Simulation summary

## 3C-SiC in F-43m, interstitial Pt, charge +2
GGA-PBEsol results
remark: from a small supercell, whose images affect the defect strongly
Pt–C distance (4th nearest C atom): 2.45 Å
bond-stretching force constant k between Pt and its 4th closest C atom: 3.2 eV/Å²
d(Pt–Si) for the 3rd nearest Si atom: 2.46 Å
k_stretch(Pt–Si) for the 3rd nearest Si: 6.5 eV/Å²